Calculated properties

CrWF7 (P21, #4) by r2SCAN+U+rVV10 -> density 5.15 g/cm3, energy above the convex hull of competing phases 14 meV atom⁻¹
dichromium triselenide (C2/c, #15) by r2SCAN+rVV10 -> density 5.67 g/cm3, cohesive energy per atom 3.94 eV/atom, DOS at E_F 0.155 per eV per atom; vs expt.: Cr2Se3 (M (monoclinic, I2/m), C2/m): density 5.84 g/cm³ (X-ray density); Cr2Se3 (phase not stated): cohesive energy 3.47 eV per atom (heats of formation)
Cs5InTe3 (P1, #1) by DFT (r2SCAN) -> density 4.06 g/cm3, energy above the convex hull of competing phases 70 meV atom⁻¹, cohesive energy per atom 2.46 eV/atom
Sc3GaN4 (Pmn21) by DFT (r2SCAN) -> density 4.66 g/cm3, energy above the convex hull of competing phases 142 meV atom⁻¹, cohesive energy per atom 5.92 eV/atom